First-principles data

Formula & Functional & Remark & Total-energy difference E − E_Cc [meV per atom] \\
\hline
stishovite (SiO$_{2}$) & DFT (PBEsol) & doubtful & 60.59 \\